First-principles data

Crystal & Space group & System & Method & Remark & Result \\
\hline
monoclinic HfO2 & P21/c & As on Hf's site, net spin 0 μB at charge +1 and 1 μB at charge 0 & DD-r2SCAN + one-dimensional multiphonon theory with HSE06 coupling & one charge is never the lowest (negative U); the host also self-traps holes; such values missed their lab check badly, and real capture can be far faster & direct multiphonon capture cross-section at 300 K (hole capture at charge 0) 1.9e-19 cm² \\
a 4-atom Rh cluster on Ir(111) & - & lowest form found, unreacted with the surface & RPBE & the same calculation in r2SCAN+rVV10 missed its lab check; a larger cell may hold a lower, longer shape & binding energy per atom against isolated adatoms (positive if bound) 0.37 eV; energy to detach one atom as an isolated adatom 0.49 eV; energy per atom relative to the bulk metal 0.65 eV; binding energy per atom against free atoms (positive if bound) 4.34 eV; energy to split into adsorbed clusters of 2 and 2 atoms 0.73 eV \\
ZrO2(001) thin-film capacitor (monoclinic P21/c phase, W(110) electrodes, short-circuited) & - & 8 cation planes thick, clamped to the polar phase's lattice, twofold axis a along the polar phase's long axis, bcc W strained to fit the film, abrupt single-domain model & RPBE on r2SCAN+rVV10 geometries & not checked against measurements & out-of-plane electric field in the film (magnitude) 0.0 MV/cm \\
gaseous Ga(OEt)3⁻ & - & doublet, anion of: triethoxogallium & ωB97X-D3(BJ) & - & Ga-O distance (center to ligand) 1.873 Å; smallest O-Ga-O angle 107 degrees; largest O-Ga-O angle 108 degrees \\
hydroxylated α-Al2O3(0001), with 5.1 terminal OH and 5.1 bridging OH per nm² & - & reaction O-H* + SiMe3(NMe2) → O-SiMe3* + HNMe2 (first ligand exchange), 1.37 nm² cell & transition-state theory on rev-vdW-DF2//r2SCAN+rVV10 & r2SCAN+rVV10 missed its lab check on barriers & log10 of the rate constant of crossing the barrier in s⁻¹ (from the adsorbed state, 100 °C) 3.1; log10 of the rate constant of crossing the barrier in s⁻¹ (from the adsorbed state, 200 °C) 5.1; log10 of the rate constant of crossing the barrier in s⁻¹ (from the adsorbed state, 300 °C) 6.4; log10 of the rate constant of crossing the barrier in s⁻¹ (from the adsorbed state, 400 °C) 7.3 \\
gas-phase reaction MoF6 + cyclo[CH2SiH2CH2SiH2] → Mo(CH2SiH2CH2SiH2F)F5 & - & second reactant: a molecular model of a carbosilane ring of two Si; surface modeled: a low-k organosilicate & transition-state theory with Eckart tunneling on ωB97M-V//ωB97X-D3(BJ) & not checked against measurements & log10 of the rate constant in cm³ molecule⁻¹ s⁻¹ (100 °C, high-pressure limit) -32.7; log10 of the rate constant in cm³ molecule⁻¹ s⁻¹ (200 °C, high-pressure limit) -29.0; log10 of the rate constant in cm³ molecule⁻¹ s⁻¹ (300 °C, high-pressure limit) -26.5; log10 of the rate constant in cm³ molecule⁻¹ s⁻¹ (400 °C, high-pressure limit) -24.8 \\
dissociation of adsorbed MoOCl4 into adsorbed MoCl4 and O on C2H5-precovered Mo(110) (3.6 C2H5 per nm²) & - & 1.12 nm² cell & harmonic transition-state theory on r2SCAN+rVV10//rev-vdW-DF2 & the same calculation in rev-vdW-DF2 missed its lab check on clean surfaces' barriers; the layer rearranges into a higher form than its reference, and a lower one may exist; an adsorbed state may be short-lived; it may split as it lands; the barrier may be too high, as the path starts above the reactants' lowest state; may be too fast, as any rise to the separated fragments isn't counted & log10 of the forward rate constant in s⁻¹ (200 °C) 8.1; log10 of the forward rate constant in s⁻¹ (300 °C) 8.9; log10 of the forward rate constant in s⁻¹ (400 °C) 9.5 \\
amorphous SiO2 with 4.1 OH/nm² & - & reaction O-H* + (O)2SiH(NMe2)* → (O)3SiH* + HNMe2 (later ligand exchange; following O-H* + SiH(NMe2)3 → O-SiH(NMe2)2* + HNMe2 and then O-H* + O-SiH(NMe2)2* → (O)2SiH(NMe2)* + HNMe2; the grafted Si is bonded to two O of the surface), 1.45 nm² cell & RPBE//r2SCAN+rVV10 & not checked against measurements; one patch of a glass that a learned potential made & reaction energy (to the separated products, at the best site found) 0.48 eV \\
short-circuited TiN(111)/Al0.67Sc0.33N(0001)/TiN(111) capacitor with a wurtzite film and Ti-terminated electrodes & - & 8 cation planes thick, ordered alloy with zigzag chains of the rarer cation, rock-salt TiN strained to fit the film, single domain, with 1/3 N added for each outermost cation at its top interface, polarized toward the top interface, planes counted from the interface that the polarization points away from & r2SCAN+rVV10 & not checked against measurements; the electrode is strained by up to 5.6% & density of states at the Fermi level in cation plane 1 0.061 per eV per cation; density of states at the Fermi level in cation plane 2 0.0070 per eV per cation; density of states at the Fermi level in cation plane 3 0.00079 per eV per cation; density of states at the Fermi level in cation plane 4 0.00011 per eV per cation; density of states at the Fermi level in cation plane 5 0.00014 per eV per cation; density of states at the Fermi level in cation plane 6 0.00085 per eV per cation \\
Ag & - & fluorine interstitial migration, path: the lowest for long-range travel & GGA-PBEsol & this method missed its lab check & migration barrier at a hydrostatic volume change of -1.5% 0.318 eV; migration barrier at a hydrostatic volume change of +1.5% 0.274 eV; migration barrier at -2% biaxial strain in the (111) plane in the most favourable orientation 0.245 eV; migration barrier at +2% biaxial strain in the (111) plane in the most favourable orientation 0.141 eV; migration barrier at -1% strain under uniaxial stress along [100] in the most favourable orientation 0.297 eV; migration barrier at +1% strain under uniaxial stress along [100] in the most favourable orientation 0.292 eV \\
Si0.5Ge0.5(100), with OH on each dimer's Si and H on its Ge, on alternate sides of the row, after replacing 0.8 OH per nm² by Cl & - & removal of one surface atom as GeCl(g), 1.23 nm² cell & RPBE//r2SCAN+rVV10 & not checked against measurements; an upper bound; one random arrangement of the alloy & removal energy (at the easiest site found, with any ligands taken from the surface) 4.15 eV \\
vacant O site near the junction of GeO2 with the (001) surface of Ge & - & 1.9 Å into the amorphous GeO2 from interface 1, total charge 0, reaction: Ge-Ge + H2 → Ge-H + H-Ge & r2SCAN+rVV10 & one path at one site in one model; not checked against measurements & forward barrier 2.22 eV; reverse barrier 1.71 eV; reaction energy (final less initial state) 0.51 eV \\
CH3NC(CH3)NCH on Co/Si-terminated CoSi(100) & - & - & RPBE//rev-vdW-DF2 & the same calculation in rev-vdW-DF2 missed its lab check & formation energy (against CH4(g), NH3(g) and H2(g)) 5.60 eV \\
TiAl & P4/mmm & sulfur interstitial migration, at the highest saddle for diffusion in three dimensions, S next to 3 Al and 3 Ti, host Al displaced off the lattice sites & r²SCAN & run without spin, though r2SCAN would give the crystal moments & shortest S-Al distance 2.08 Å; shortest S-Ti distance 2.14 Å; distance of S from the nearest ideal Al site (a vacated one) 1.35 Å; length of S's hop 2.31 Å \\
gaseous Y(MeCp)3 & - & name: tris(methylcyclopentadienyl)yttrium & ωB97X-D3(BJ) & - & shortest Y-C distance (center to ligand) 2.634 Å; longest Y-C distance (center to ligand) 2.691 Å; MeCp-Y-MeCp angle 120 degrees \\
gaseous ZnMe2(PH3) & - & name: dimethyl(phosphine)zinc & ωB97X-D3(BJ) & - & Hirshfeld charge on the Zn atom 0.41 e; Hirshfeld charge on each methyl ligand -0.26 e; Hirshfeld charge on the phosphine ligand 0.11 e \\
Al(acac)Cl2 adsorbed on Al-terminated θ-CuAl2(001) & - & acac: acetylacetonate & RPBE//rev-vdW-DF2 & the same calculation in rev-vdW-DF2 missed its lab check; an adsorbate has partly split & adsorption energy (negative if bound) -0.39 eV; formation energy (against Al(s), CH4(g), H2O(g), HCl(g) and H2(g)) 1.85 eV \\
the aqueous cleavage of the Si-Si bond of Si(SiH3)(OH)2-SiH3 (a cluster model of silicon) by acid hydrolysis with H3O⁺ & - & 3 further explicit waters, etchant at 1 mol/L, direct path with no adduct & B3LYP-D4/C-PCM & this method missed its lab check; probably too high, as the hydronium must stay beside the bond & Gibbs energy rise at 25 °C (between the two points that set ωB97M-V's barrier) 148.5 kJ/mol \\
the aqueous cleavage of the Si-O bond of Si(NH2)3-OSiH3 (a cluster model of silicon oxynitride) by acid hydrolysis with H3O⁺ & - & 3 further explicit waters, etchant at 1 mol/L, associative path & LC-ωPBE-D3(BJ)/SMD//B3LYP-D4 & this method missed its lab check & Gibbs energy of the reactant complex relative to the separated reactants (25 °C) -20.6 kJ/mol; Gibbs energy of the first transition state relative to the separated reactants (Si-O forms, 25 °C) 1.7 kJ/mol; Gibbs energy of the first intermediate relative to the separated reactants (adduct, 25 °C) -28.3 kJ/mol; Gibbs energy of the second transition state relative to the separated reactants (3 H transfers, 25 °C) -2.8 kJ/mol; Gibbs energy of the second intermediate relative to the separated reactants (adduct, 25 °C) -82.3 kJ/mol; Gibbs energy of the third transition state relative to the separated reactants (Si-O forms and 2 H transfers, 25 °C) -21.6 kJ/mol \\
Ru(0001) with 1 ML of H in fcc sites & - & surface Ru atom (bonded to 2 H and 9 Ru; level with the adsorbate-free surface's top heavy atom; one of 3 alike) beside reacted CH3 (turned into CH4 (with H from the slab, with no bond to the surface)), coverage 0.99 per nm² & r2SCAN+rVV10 & other products may be lower & bond length Ru-H 1.89 Å; shortest bond length Ru-Ru 2.60 Å; longest bond length Ru-Ru 2.72 Å \\
ZnO (wurtzite), Be content 8.33% of cation sites & - & (0001) film at 0% biaxial strain, one quasi-random Zn44Be4O48 cell, single domain & LDA & not checked against measurements & elastic constant C11 230 GPa; elastic constant C12 138 GPa; elastic constant C13 123 GPa; elastic constant C33 250 GPa; elastic constant C44 42 GPa \\
a-In–Ga–Zn–O with cation ratio In:Ga:Zn = 5:1:3 & - & In atom (bonded to 6 O at 2.10 to 2.29 Å), defect-free, quenched sample 3 & LAK on r2SCAN geometries & such values missed their lab check, which had only other elements; a learned potential made the glass & quadrupole coupling C_Q of ¹¹⁵In 214 MHz \\
the aqueous cleavage of the B-N bond of B(OH)2-NHSiH3 (a cluster model of SiBN) by HF with H3O⁺ & - & 3 further explicit waters, etchant at 1 mol/L, its parts already together, associative path & PBE0-D3(BJ)/SMD//B3LYP-D4 & this method missed its lab check; the change with temperature is unreliable & log10 of the Eyring rate per bond in s⁻¹ (80 °C, 1 mol/L of preassociated etchant) 5.3 \\
surface reaction cyclo[CH2CH2CH2CH2CH2CH2](ads) → cyclo[CH2CH2CH2CH2CH2CH](ads) + H(ads) on tetragonal WSi2(112) (Si termination) & - & - & harmonic transition-state theory on r2SCAN+rVV10//rev-vdW-DF2 & the same calculation in rev-vdW-DF2 missed its lab check on barriers & log10 of the forward rate constant in s⁻¹ (200 °C) 0.0; log10 of the forward rate constant in s⁻¹ (300 °C) 2.1; log10 of the forward rate constant in s⁻¹ (400 °C) 3.6; log10 of the backward rate constant in s⁻¹ (300 °C, per site at unit coverages) -6.4; log10 of the reaction probability per collision from the gas (300 °C) -9.3 \\